DFT results

At the r2SCAN+D3(BJ) level, a nanosheet of ordered In0.5Ga0.5S (space group R3m, #160) (3 layers) (remark: doubtful) shows a valence band maximum below the vacuum level of 6.55 eV.
According to HSE06@PBE, a (0 1 0)-oriented surface of Ge1 O4 Zr1 (space group Cmmm, #65) (6.8 Å film) has a valence band maximum below the vacuum level of 8.82 eV.